DFT results

At the r²SCAN level, RuAl (CsCl prototype), Σ3 (112)[11̄0] symmetric tilt grain boundary, Ta on Al site (substitutional at an Al site 1.4 Å from the GB plane, one solute per 0.87 nm²) (remark: not checked against measurements; the host has moments that may be an artifact) shows an energy of the segregated solute minus that of the solute on a substitutional site in bulk RuAl of 0.32 eV.